Formula, Space group, Functional, Remark, Theoretical bandgap energy [eV]
CsNaMnCl6, P312, HSE, -, 2.4
C₁₆H₁₆N₄OS, "P1̄, triclinic", r²SCAN+rVV10, -, 2.4
TaAgBaSe₄, "P2₁/m, monoclinic", HSE, -, 2.4
TlCeW2O8, C2/c, r²SCAN+U, -, 1.2
KBa2AcF8, I-4m2, HSE, -, 8.7
PtLa₂CaO₆, "P2₁/c, monoclinic", GW (G₀W₀@r²SCAN), -, 4.4
CrAgNa₂Br₆, "R3, rhombohedral", HSE, -, 2.3
VZnMg₁₄O₁₆, "Pmmm, orthorhombic", HSE, -, 2.9
(C₄H₁₀O₂N)Cl·H₂O, "P1, triclinic", HSE, -, 6.6
C₁₅H₁₁AsOS₂, "Cc, monoclinic", r²SCAN+rVV10, -, 2.6
LaAlB₂O₆, "R3̄, rhombohedral", HSE, -, 7.1
NaCrTi2O6, C2/c, HSE, -, 4.2
ordered K₂Se₀.₅S₀.₅, "R3̄m, rhombohedral", r²SCAN+rVV10, -, 2.5
NaPbCu2Cl6, P1, HSE, -, 0.2
MoTiFeO₆, "P4₂nm, tetragonal", HSE, -, 1.1
Sr6GaN5, P63/mcm, GW (G₀W₀@r²SCAN), -, 1.3
CuLi₂O₂F, "C2/m, monoclinic", HSE, -, 2.5
K₂TiB₂O₆, "R3̄m, rhombohedral", HSE, -, 3.6
Cu₂SO₄, "C2/c, monoclinic", HSE, -, 3.0
Ga₂Zn₇Cu₂, "C2/m, monoclinic", r²SCAN, -, 0.0
Mn₈Mo₃Si₈, "Pnma, orthorhombic", r²SCAN, -, 0.0
RhSr₂H₅, "I4mm, tetragonal", HSE, -, 1.1
layered double perovskite CdCs₄Sb₂Cl₁₂, -, HSE, -, 3.2
DyErAg2Te4, Cmm2, HSE, 4f levels left out, 1.4
Pd₃K₆Br₄Cl₈, "Amm2, orthorhombic", r²SCAN+rVV10, -, 1.4
Li3Nb4VO12, P1, HSE, -, 0.0
LiFr₂F₃, "C2/m, monoclinic", HSE, -, 7.0
ScCo2RhC, P4/mmm, HSE, -, 0.0
Mn₄Se₃S₂, "C2/m, monoclinic", HSE, -, 0.0
HfSe, P-6m2, HSE, -, 0.0
UAg₂Cs₂Te₄, "C2/m, monoclinic", r²SCAN+rVV10, -, 0.3
AlCuV₂, "I4/mmm, tetragonal", r²SCAN, -, 0.0